First-principles data

r2SCAN+U predicts that O<sub>5</sub>Ti<sub>2</sub>V (C2/c) has a lowest optical vibration of 154 cm⁻¹. r2SCAN+rVV10 gives As<sub>4</sub>GeSr<sub>4</sub> (P-43n) a lattice thermal conductivity in its best direction at 300 K by the Boltzmann equation in r2SCAN of 1.89 W/(m K).